{"formula": "Ba3CdRuO6", "sg": "R-3c", "xc": "DFT-r2SCAN", "bulk modulus [GPa]": 104}
{"formula": "GaAgBa2S4", "sg": "P21/c, #14", "xc": "r²SCAN+rVV10", "bulk modulus [GPa]": 50}
{"formula": "Sn3HgSbAs", "sg": "P21/m, #11", "xc": "r²SCAN+rVV10", "bulk modulus [GPa]": 54}
{"formula": "Zn11RhSc", "sg": "C2/m, #12", "xc": "DFT-r2SCAN", "bulk modulus [GPa]": 106}
{"formula": "USiSe", "sg": "I4/mmm, #139", "xc": "DFT-r2SCAN", "bulk modulus [GPa]": 85}
{"formula": "Zn4AuSc5", "sg": "P4/mmm, #123", "xc": "DFT-r2SCAN", "bulk modulus [GPa]": 88}
{"formula": "Pd6GaBi", "sg": "P4/mmm", "xc": "DFT-r2SCAN", "bulk modulus [GPa]": 159}
{"formula": "Sc4GeTe2S", "sg": "P2/m, #10", "xc": "DFT-r2SCAN", "bulk modulus [GPa]": 77}
{"formula": "CuY5S4", "sg": "C2/m, #12", "xc": "DFT-r2SCAN", "bulk modulus [GPa]": 86}
{"formula": "Sc2Ga2Al", "sg": "P4/mbm", "xc": "DFT-r2SCAN", "bulk modulus [GPa]": 90}
{"formula": "Ta6CoSn2", "sg": "P-62m", "xc": "DFT-r2SCAN", "bulk modulus [GPa]": 188}
{"formula": "ZnCo4Zr5", "sg": "P4/mmm, #123", "xc": "DFT-r2SCAN", "bulk modulus [GPa]": 128}
{"formula": "ZrIrGa", "sg": "P-62m", "xc": "DFT-r2SCAN", "bulk modulus [GPa]": 178}
{"formula": "ZnCu5Mg2", "sg": "P4/mmm, #123", "xc": "DFT-r2SCAN", "bulk modulus [GPa]": 107}
{"formula": "Mg4Cu2Ga3", "sg": "C2/m", "xc": "DFT-r2SCAN", "bulk modulus [GPa]": 64}
{"formula": "Au3Zr2Sc", "sg": "Cmmm, #65", "xc": "DFT-r2SCAN", "bulk modulus [GPa]": 130}